First-principles data

When SiH2Cl on Co/Si-terminated CoSi(100) + 3.2 Me-amd/nm² precoverage (1.56 nm² cell, Me-amd: N,N'-dimethylacetamidinate) is calculated with r²SCAN+rVV10//rev-vdW-DF2 (remark: the same calculation in rev-vdW-DF2 missed its lab check on clean surfaces; the layer has a lower arrangement that the search missed; the slab's lower magnetic state isn't used; the clean surface's cell may differ in width), the ΔΔE_ads vs. clean surface (positive = weaker binding) is 0.83 eV.

We ran ωB97M-V//r²SCAN+rVV10 on the ligand transfer Cl* + Al(CH3)3 → CH3* + AlCl(CH3)2, which hands CH3 to a top Cu atom (originally bonded to 3 Cl) on CuCl (110) (lateral cell area of 1.60 nm²) (remark: r2SCAN+rVV10 missed its lab check on barriers; a more strongly bound state lies off this path; no saddle was found; the product has a lower form; the whole slab distorted, so it may not be the real surface) and found that its Ea,overall (largest rise from any state to a later one, incl. desorption) is 1.74 eV.